Computed values

BaPt4In [F-43m]; rSCAN (remark: doubtful: it includes the strain energy of another functional's geometry); formation energy: -0.59 eV per atom
CaAl2Ge2 [P-3m1]; DFT-r2SCAN; computed band gap: 0.00 eV
ZrSn3S6Se2 [R-3m]; DFT-PBEsol; formation energy: -0.65 eV per atom
ScPtNiCu [Pmmm]; DFT-PBEsol; volume: 13.7 Å³ per atom
SrBa [Pm-3m]; DFT (LDA); density of states within about 0.2 eV of the Fermi level: 1.259 states/eV per atom; mean Fermi velocity: 3.020 10⁵ m/s; Drude plasma energy (mean over directions): 2.967 eV; resistivity times mean free path, ρλ (mean over directions): 26.94 10⁻¹⁶ Ω m²
SiSe2 [I-42d], +3.6% (001) biaxial strain; OFR2; energy relative to the unstrained cell: 3.708 meV/atom; mean in-plane stress, positive in tension: 0.720 GPa
InAl3P3As [Pmm2], at 4.5 GPa; DFT-r2SCAN (remark: without LO-TO splitting); highest zone-center phonon: 471 cm⁻¹
Si4CGe3 [Amm2], at 3 GPa; DFT-PBEsol; density of states within about 0.2 eV of the Fermi level: 0.091 states/eV per atom
Pb4Se3Te [C2/m]; PET-MAD-S 1.6 (machine-learned potential); formation energy: -0.64 eV per atom
TaNb3Co4Ge4 [P-43m]; DFT-r2SCAN; formation energy: -0.51 eV per atom
LaCoAl5 [P4/mmm], at 3 GPa; DFT-HSE06; computed band gap: 0.00 eV
ZnCdBr4 [P2221]; PET-MAD-S 1.6 (machine-learned potential); bulk modulus: 9 GPa